Calculated properties

Crystal	System	Functional	Remark	Result
O dangling bond (backed by one Si) with added F near the interface of SiO2 on Si0.75Ge0.25(001) strained to Si	5.4 Å into the a-SiO₂ from interface 1	HISS	one site in one model; one charge is only metastable; a lower structure may be missing; the passivant doesn't stay bonded at the defect; the defect moves or rebonds away from this site; the same calculation in HSE06 missed its lab check	0/-1 trap level above the Si₀.₇₅Ge₀.₂₅ valence band edge -0.73 eV; -1/-2 trap level above the Si₀.₇₅Ge₀.₂₅ valence band edge 1.46 eV
Au on Si's site near the interface of HfO2/SiO2 on Si0.75Ge0.25(001) strained to Si	3.0 Å into the Si0.75Ge0.25 from interface 1, the upper (001) face of Si0.75Ge0.25 against SiO2	TASK	one site in one model	0/-1 trap level above the Si₀.₇₅Ge₀.₂₅ valence band edge 0.12 eV
Ni on Si's site near the interface of pseudomorphic Si0.75Ge0.25 on Si(001)	1.9 Å deep on the Si side of interface 1, 4 Si bonds at the site	TASK	one site in one model; one charge is only metastable	+2/+1 trap level above the Si₀.₇₅Ge₀.₂₅ valence band edge -0.33 eV; +1/0 trap level above the Si₀.₇₅Ge₀.₂₅ valence band edge -0.19 eV